DFT results

Cu3TaSe2S2 (space group Cmm2) by r2SCAN+rVV10 (remark: doubtful: it includes the strain energy of another functional's geometry) -> E_mix (ref. Cu3TaSe4 and Cu3TaS4, both P-43m) -3.408 meV per atom